We ran HSE06 hybrid DFT on oxygen vacancy (V_O) close to the interface between amorphous HfO2 and amorphous In3GaZn2O8 (interface 1, depth 4.4 Å into a-HfO2, 3 hafnium neighbors) (remark: one site in one model) and found that its net spin moment (charge state 0) is 0.00 μB and its shortest distance across the vacancy, Hf-Hf (charge state 0) is 3.21 Å.

We ran HSE06 hybrid DFT on interstitial H near the interface of Si3N4 with Al0.25Ga0.75N of either polarity (1.7 Å into the amorphous Si3N4 from interface 1, the metal face, (0001), of Al0.25Ga0.75N against Si3N4, bonded to 1 N at charge +1, bonded to 1 Ga at charge -1) (remark: one site in one model) and found that its net spin moment (charge state -1) is 0.00 μB, its length of the H atom's shortest bond, to Ga (charge state -1) is 1.55 Å and its intrinsic atomic orbital (IAO) charge of the H atom (charge state -1) is -0.15 e.

We ran HSE06 hybrid DFT on oxygen vacancy near the Al2O3/GaN(0001) interface (amorphous Al2O3 on GaN(000-1) (N face), interface no. 2, 4.7 Å from the interface into the Al2O3, site with 3 Al nearest neighbours) (remark: one site in one model) and found that its net spin moment (charge state +2) is 0.00 μB and its shortest distance across the vacancy, Al-Al (charge state +2) is 3.31 Å.

We ran HSE06 hybrid DFT on an O vacancy near the interface of SiO2 on 4H-SiC(11-20) (4.7 Å into the amorphous SiO2 from interface 2, at a site bonded to 2 Si) (remark: one site in one model) and found that its net spin moment (charge state +1) is 1 μB, its shortest distance across the vacancy, Si-Si (charge state +1) is 4.25 Å and its largest Hirshfeld spin of one atom, on Si (charge state +1) is 0.66 μB.

We ran HSE06 hybrid DFT on defect complex V_O + 2 H near the heterointerface of an amorphous HfO2 film on amorphous In2O3 (z = 0.0 Å into amorphous HfO2, with z = 0 at interface 1) (remark: one site in one model; the passivant doesn't stay bonded at the defect; its depth differs with its charge) and found that its net spin moment (charge state +4) is 0.00 μB.

When a silicon dangling bond with three oxygen back bonds near the interface between SiO2 and Si(111) (model 2) (z = 1.2 Å into amorphous SiO2, with z = 0 at interface 1) is calculated with HSE06 hybrid DFT (remark: one site in one model), the net spin moment (charge state -1) is 0.00 μB, the length of the Si atom's shortest bond, to O (charge state -1) is 1.728 Å and the intrinsic atomic orbital (IAO) charge of the Si atom (charge state -1) is 0.82 e.

We ran HSE06 hybrid DFT on W-substitutional Mo in freestanding ML 2H-WTe2 (remark: such sites, shapes and spins missed their lab check) and found that its net spin moment (charge 0) is 0.0 μB, its distance from the Mo atom to its nearest neighbour, Te (charge 0) is 2.71 Å and its Bader charge of the Mo atom (charge 0) is 0.64 e.

We ran HSE06 hybrid DFT on interstitial H near the Al2O3/Al0.25Ga0.75N(0001) interface (4.6 Å into the Al0.25Ga0.75N from interface 1, the Ga face, (0001), of Al0.25Ga0.75N against Al2O3, bonded to 1 N at charge +1, bonded to 1 Al + 2 Ga at charge -1) (remark: one site in one model) and found that its net spin moment (charge state +1) is 0.00 μB, its length of the H atom's shortest bond, to N (charge state +1) is 1.012 Å and its intrinsic atomic orbital (IAO) charge of the H atom (charge state +1) is 0.24 e.

When oxygen vacancy with incorporated nitrogen near the interface between amorphous HfO2 and the amorphous InGaZn4O7 beneath it (z = 1.0 Å into amorphous HfO2, with z = 0 at interface 1) is calculated with HSE06 hybrid DFT (remark: one site in one model), the net spin moment (charge state 0) is 1 μB, the length of the N atom's shortest bond, to Zn (charge state 0) is 1.916 Å, the intrinsic atomic orbital (IAO) charge of the N atom (charge state 0) is -0.86 e and the largest Hirshfeld spin of one atom, on N (charge state 0) is 0.74 μB.

When interstitial H atom in the vicinity of the a-ZrO2/a-Al2O3 interface (within amorphous Al2O3, 2.2 Å off interface 1, attached to 1 O in charge state q = +1, to 1 Al in charge state q = -1) is calculated with HSE06 hybrid DFT (remark: one site in one model; the H stays a proton, with its electrons on the stack's own atoms), the net spin moment (charge state 0) is 1 μB, the length of the H atom's shortest bond, to O (charge state 0) is 1.011 Å, the intrinsic atomic orbital (IAO) charge of the H atom (charge state 0) is 0.38 e and the largest Hirshfeld spin of one atom, on Zr (charge state 0) is 0.34 μB.

We ran r2SCAN meta-GGA on an extra In atom in hydrogenated amorphous silicon, with 10% H (charge +1, mean over cells) (remark: a learned potential made the glass) and found that its net spin moment (at the start of migration) is 0 μB, its distance from In to its nearest atom (at the start of migration) is 2.71 Å and its strain energy of the glass (at the start of migration) is 1.46 eV.

We ran HSE06 hybrid DFT on defect complex V_O + 2 H near the heterointerface of an amorphous Al2O3 film on amorphous InGaZnO4 (z = 1.2 Å into amorphous Al2O3, with z = 0 at interface 1) (remark: one site in one model; the passivant doesn't stay bonded at the defect; its depth differs with its charge) and found that its net spin moment (charge state +2) is 0.00 μB.